DFT results

According to r2SCAN+D3(BJ), TiPtTe4 (P-3m1) (remark: without LO-TO splitting) has an ω$_{max}$(Γ) of 267 1/cm. At the DFT-r2SCAN level, RbMgSb (P4/nmm) (1 GPa) (remark: without LO-TO splitting) shows an ω$_{max}$(Γ) of 268 1/cm. At the DFT-HSE06 level, Zr3MoIr2 (Cmmm) (on the lattice of Ti3MoIr2) (remark: without LO-TO splitting) shows an ω$_{max}$(Γ) of 311 1/cm. At the DFT-PBEsol level, Ag$_{10}$PtAu (Fmmm) (-1.5% (100) biaxial strain) (remark: without LO-TO splitting) shows an ω$_{max}$(Γ) of 185 1/cm. According to DFT (LDA), RbAgCl2 (P4/nmm) (remark: without LO-TO splitting) has an ω$_{max}$(Γ) of 265 1/cm. At the DFT-PBEsol level, LaCuO3 (R-3c) (remark: without LO-TO splitting) shows an ω$_{max}$(Γ) of 591 1/cm. At the DFT-PBEsol level, MgHg6Se5Te2 (R3m) (-2.4% biaxial strain in the (0001) plane) (remark: without LO-TO splitting) shows an ω$_{max}$(Γ) of 310 1/cm. At the DFT-r2SCAN level, CdHg4SSeTe3 (Cm) (remark: without LO-TO splitting) shows an ω$_{max}$(Γ) of 228 1/cm.